First-principles data

Compound & Symmetry & System & Functional & Remark & Result \\
\hline
InAlSb$_2$ & I-42d & - & r2SCAN+rVV10 & - & S$_{11}$ + S$_{12}$ at 0 K 13.5 1/TPa; 0 K compliance matrix element S$_{13}$ -6.94 1/TPa; 0 K compliance matrix element S$_{33}$ 20.4 1/TPa \\
GaAlO$_2$ & R-3m & T/K = 300 & r2SCAN & These force constants put the top of the spectrum at 736 cm⁻¹, where frozen waves give 822, so the fit is doubtful & median free path of the heat carriers 39 nm; median group velocity of heat-carrying phonons 4.8 km/s; median lifetime of heat-carrying phonons 7.8 ps \\